At the r2SCAN meta-GGA level, Ga3VO7 (R3m) shows a rms displacement along one axis at 298 K (Ga) of 0.068 Å, a rms displacement along one axis at 298 K (V) of 0.071 Å and a rms displacement along one axis at 298 K (O) of 0.104 Å. At the r²SCAN with spin–orbit coupling level, Y6MnGa2 (P-62m) shows a magnetic anisotropy constant of -0.0001 MJ/m³ and a magnetic anisotropy energy of -0.0001 meV per magnetic atom. According to HSE06 with spin–orbit coupling, conduction electrons in half-Heusler VRuSb (F-43m) has a Seebeck coefficient at 900 K (doping 1e+18 per cm³) of -295 μV/K, a Seebeck coefficient at 900 K (doping 1e+19 per cm³) of -582 μV/K, a Seebeck coefficient at 900 K (doping 1e+20 per cm³) of -399 μV/K and a Seebeck coefficient at 900 K (doping 1e+21 per cm³) of -212 μV/K. According to r²SCAN+U, Y3MoO7 (C222_1) has an energy above hull of 4 meV/atom. At the r2SCAN meta-GGA level, LaAgMo2O8 (I-4) shows a rms displacement at 298 K (Ag, c) of 0.110 Å, a rms displacement at 298 K (Ag, perpendicular to c) of 0.126 Å, a rms displacement at 298 K (La, c) of 0.081 Å, a rms displacement at 298 K (La, perpendicular to c) of 0.081 Å, a rms displacement at 298 K (Mo, c) of 0.096 Å and a rms displacement at 298 K (Mo, perpendicular to c) of 0.081 Å. At the r²SCAN with spin–orbit coupling level, Tl2SrCrCl6 (P-1) shows an orbital moments (spins along [−0.18 1 0.08], Cr) of -0.009 μB. At the r2SCAN meta-GGA level, AuSn (Cmcm) shows a field gradient Vzz (Au) of 3.14 ×10²¹ V/m², a field gradient's asymmetry (Au) of 0.22, a quadrupole coupling size (Au) of 41.6 MHz and a highest NQR line (Au) of 21.0 MHz. According to r²SCAN+rVV10, Bi2IrSe4Cl (C2/m) has a field gradient Vzz (Ir) of 8.80 ×10²¹ V/m² and a field gradient's asymmetry (Ir) of 0.74. Measurements on Cu2ZnSiTe4 (I-42m) find a band gap of 1.47 eV (stannite, 300 K, direct). At the GW (G₀W₀@r²SCAN) level, stannite Cu2ZnSiTe4 shows a computed band gap of 1.14 eV. At the r2SCAN meta-GGA level, BaTaNiS3 (P21/m) shows an energy of formation of -1.37 eV/atom. According to r2SCAN meta-GGA, CaPt2B2C (I4/mmm) has a quadrupole coupling size (B) of 1.77 MHz, a highest NQR line (B) of 0.886 MHz and a field gradient Vzz (C) of -2.60 ×10²¹ V/m². According to r²SCAN with spin–orbit coupling, holes in the valence band of KLaFe(CN)6 (P-31c) (remark: The holes are so heavy that they may hop rather than move in bands, which the calculation assumes) has a Seebeck coefficient at 300 K (doping 1e+21 per cm³) of 120 μV/K. According to r²SCAN+rVV10 with HSE06 band edges, Pnnm PtO2(010) covered by Cmc2_1 Bi2SiO5(110) (remark: this method missed its lab check) has a valence offset (film less substrate) of -0.03 eV and a conduction offset (film less substrate) of 1.56 eV. At the GW (G₀W₀@r²SCAN) level, BaSrCu2S2F2 (P4mm) shows a computed least direct gap of 3.18 eV, a computed band gap with spin-orbit coupling of 3.17 eV and a computed least direct gap with spin-orbit coupling of 3.17 eV. At the HSE06 with a spin-orbit shift level, the 2D heterostructure WSe2/PbBi2Te4 shows a computed lower sheet's gap of 0.449 eV and a computed upper sheet's gap of 1.720 eV. At the r²SCAN with HSE06 band edges level, Y on the Ba site (YBa) in BaY4Si5O17 (P2_1/m) (in the growth environment that most promotes this defect) shows a formation energy with Fermi level at valence band top (charge +1) of -3.09 eV, a formation energy with Fermi level at valence band top (charge 0) of 2.66 eV and a formation energy with Fermi level at valence band top (charge -1) of 8.89 eV. At the r²SCAN with HSE06 band edges level, N on the O site (NO) in Ca4P6O19 (P-1) (2i, frac. coords. 0.39 0.73 0.72, growth conditions minimizing the defect's E_form) shows a formation energy with Fermi level in mid gap of 0.52 eV. At the r2SCAN meta-GGA level, Na2YTiS4 (P2/m) shows an electrons per atom (filled shells, Y 4d) of 1.8, an electrons per atom (filled shells, Ti 3d) of 2.5, a band centre from the valence band top (filled shells, Ti 3d) of -2.60 eV, an electrons per atom (filled shells, S 3p) of 4.9 and a band centre from the valence band top (filled shells, S 3p) of -3.40 eV. According to r²SCAN with spin–orbit coupling, TaCoIrCu (F-43m) has a magnetic anisotropy constant of -2.37 MJ/m³ and a magnetic anisotropy energy of -0.81 meV per magnetic atom. According to HSE06 with spin–orbit coupling, electrons in Ge4Se3S (P-1) has a highest power factor over relaxation time (900 K) of 97 ×10¹⁰ W/(m K² s). At the r2SCAN meta-GGA level, SrIrAl9 (P6_3/mmc) shows a field gradient Vzz (Ir) of -4.70 ×10²¹ V/m² and a field gradient's asymmetry (Ir) of 0.00. According to r²SCAN with spin–orbit coupling, VPd2Au (Pmmm) has a magnetic anisotropy constant of 0.22 MJ/m³ and a magnetic anisotropy energy of 0.084 meV per magnetic atom. At the r2SCAN meta-GGA level, the 197Au Mössbauer spectrum of La4AuGa (P21/m) shows a quadrupole splitting (Au) of 3.04 mm/s, a field gradient Vzz (Au) of 28.5 ×10²¹ V/m² and a field gradient's asymmetry (Au) of 0.18. According to r2SCAN meta-GGA, Mg4P6ON12 (I-43m) (evaluated at temperature T = 300 K) has a frequency below which heat is carried (50%) of 79 cm-1 and a frequency below which heat is carried (90%) of 188 cm-1. According to r2SCAN meta-GGA, Mg2InIrO6 (R3) has a Curie Weiss temperature of -4.8 K. At the r2SCAN meta-GGA level, LaYIr2B2N2 (P4mm) shows a field gradient Vzz (Ir) of 49.5 ×10²¹ V/m², a field gradient's asymmetry (Ir) of 0.08, a quadrupole coupling size (Ir) of 977 MHz and a highest NQR line (Ir) of 489 MHz. According to r²SCAN+rVV10, AuAmBr6 (C2/m) has an electrons per atom (filled shells, Au 5d) of 9.2, a band centre from the valence band top (filled shells, Au 5d) of -4.44 eV, an electrons per atom (filled shells, Am 6d) of 1.9, an electrons per atom (filled shells, Am 5f) of 6.3, a band centre from the valence band top (filled shells, Am 5f) of -0.73 eV and an electrons per atom (filled shells, Br 4p) of 5.2. According to r²SCAN+rVV10, NaAgHgCl4 (Imma) has a field gradient Vzz (Hg) of 30.0 ×10²¹ V/m², a field gradient's asymmetry (Hg) of 0.86, a quadrupole coupling size (Hg) of 281 MHz and a highest NQR line (Hg) of 157 MHz. According to r²SCAN with spin–orbit coupling, PbCl2-type ThS2 has a undoped carriers of each sign (600 K) of 1.2e+14 per cm³. At the r²SCAN with spin–orbit coupling level, TiCoPdSn (I-4m2) shows a magnetic anisotropy constant of 0.24 MJ/m³, a magnetic anisotropy energy of 0.092 meV per magnetic atom, a magnetic anisotropy field of 2.6 T, a magnetic hardness parameter of 2.40 and a bound on the energy product of 10 kJ/m³. According to r²SCAN+U, RbU(SO4)2 (P6_3/mmc) has an other spins edge above the conduction band bottom of 0.73 eV. At the r2SCAN meta-GGA level, Sr3Pt2Ge2 (Immm) shows a field gradient Vzz (Pt) of -21.3 ×10²¹ V/m², a field gradient's asymmetry (Pt) of 0.61 and a field gradient's asymmetry (Ge) of 0.37.